First-principles data

r2SCAN run on triclinic Al2O7V2 [P-1, #2], (-121)-oriented surface finished: surface formation energy = 0.9 J/m^2
HSE06 run on orthorhombic H2Mg4O9Si2 [Imm2, #44] finished: calculated band-gap energy = 5.9 eV
r2SCAN run on monoclinic KTe2Ti [P2/c, #13], (010)-oriented surface finished: surface formation energy = 0.3 J/m^2
the learned potential PET-MAD, at its own relaxed structure and not DFT's run on rhombohedral diplatinum trioxide [R-3m, #166] finished: V_0 (MLIP-relaxed structure) = 13.94 Å³/atom, E_f (MLIP energies, MLIP-relaxed geometries) = -0.365 eV/atom, energy relative to competing phases from a machine-learning potential at its own optimized geometries = 219 meV/atom